[r²SCAN+SOC] Rb2NbCl6 [Fm-3m], Sb substituting for Nb, 1 in 4 (remark: doubtful: the average over energy may be far from the value at the Fermi level itself, and can even change the other way): DOS near E_F (about ±0.4 eV) = 0.604 states/eV per atom
[HSE06] NbRhP [Pnma], neutral antisite P on the Nb sublattice, 24-atom cell: DOS near E_F (about ±0.4 eV) = 0.372 states/eV per atom
[r2SCAN] Hf2ZnC [R-3m]: DOS near E_F (about ±0.4 eV) = 0.384 states/eV per atom
[r2SCAN] Y2Sc4Sn3O2 [I4/mmm]: unit cell dimension a = 4.379 Å, c = 24.22 Å, theoretical density = 5.332 g/cc, mean nearest-neighbour distance = 2.480 Å, separation of the closest pair of atoms = 2.206 Å
[r²SCAN+rVV10] ordered MoVS2.5Te1.5 [P3m1]: DOS near E_F (about ±0.4 eV) = 0.313 states/eV per atom, spin polarization around the Fermi energy = -3.35 %, maximum site-projected spin moment = 1.143 Bohr magnetons
[HSE06] wolframite-type magnesium molybdate, P substituting for Mg, 1 in 4: unit cell dimension a = 4.630 Å, unit cell dimension b = 5.848 Å, c = 4.884 Å, average distance from the impurity site to the 6 nearest atoms = 1.959 Å, relative change in volume per atom = 1.548 %
[HSE06] Au2In [I4/mcm], (101) surface, 13.6 Å film (remark: doubtful): DOS near E_F (about ±0.2 eV) = 0.270 states/eV per atom
[HSE06] chromium gallium carbide MAX phase [P63/mmc], B substituting for C, 12.5% B: DOS near E_F (about ±0.4 eV) = 0.323 states/eV per atom
[HSE06] Ti3TaAl2N2 [P3m1], neutral Al vacancy (next to 6 Al and 6 Ti), 32-atom cell, from the pure elements (remark: doubtful: it includes the strain energy of another functional's geometry): defect formation energy = 3.45 eV
[PBEsol] Zr8CN2 [C2/m]: wavenumber of the lowest-lying optical phonon at the Brillouin zone centre (negative if imaginary) = 44.96 cm^-1
[r2SCAN] Ti2NbIn (1 1 0) surface [Fm-3m], 6.9 Å film: surface energy γ = 1.93 J/m2
[HSE06] Al5PSb4 [R3m]: calculated E_gap = 0.94 eV
[r2SCAN] Nb3W3Ga2 [R32]: ΔE_f = -0.10 eV per atom
[SOGGA] ordered EuSe1.5S0.5 [Imm2] (remark: doubtful: it includes the strain energy of another functional's geometry): ΔE_f = -1.36 eV per atom
[HSE06] ordered GaAs0.875Sb0.125 [Pm], neutral antisite As on the Ga sublattice (site 4 of 8), 32-atom cell: calculated largest gap near E_F = 0.515 eV, calculated highest occupied to lowest unoccupied eigenvalue gap = 0.515 eV
[MS-PBEl] Sc3Pd2Al3Ga [P-6]: calculated E_gap = 0.00 eV
[PBEsol] BeCdSi2P4 [I-4]: average volume per atom = 18.6 A^3/atom
[PBEsol] WAl, (001)-cut slab, about 12 Å thick ({100} on the underlying cubic axes), with Si for the outermost Al: DOS near E_F (about ±0.2 eV) = 0.406 states/eV per atom
[HSE06] ordered In0.375Al0.625N [Cm], Pb substituting for Al (site 4 of 5), 1 in 10 (remark: doubtful): total magnetic moment per cell = 0.500 Bohr magnetons, maximum site-projected spin moment = 0.123 Bohr magnetons
[r2SCAN] Ti4Co7Ge6 [Im-3m], Mo substituting for Ti, 1 in 8 (remark: doubtful: the cells may be in different spin or electronic states, so their differences needn't come from the stated change): unit cell dimension a = 7.641 Å, average distance from the impurity site to the 12 nearest atoms = 2.721 Å, relative change in volume per atom = 2.002 %
[r²SCAN+SOC] ScIrAl2 [Cmcm], (001) surface, 14.0 Å film: DOS near E_F (about ±0.2 eV) = 0.508 states/eV per atom
[r2SCAN] IrCoGe2 (1 1 0) surface [Fm-3m], 4.2 Å film: DOS near E_F (about ±0.2 eV) = 0.681 states/eV per atom, spin polarization around the Fermi energy = -26.06 %, maximum site-projected spin moment = 1.688 Bohr magnetons
[DD-PBE0] Rb2Zn3O4 [C2/c]: calculated largest gap near E_F = 4.122 eV, calculated highest occupied to lowest unoccupied eigenvalue gap = 4.122 eV
[HSE06] Cd7SSe2Te4 [Cm], neutral Cd vacancy (site 3 of 7), 28-atom cell (remark: doubtful: the run may have ended in a false, metastable or unconverged electronic or spin state): calculated largest gap near E_F = 1.297 eV, calculated highest occupied to lowest unoccupied eigenvalue gap = 0.000 eV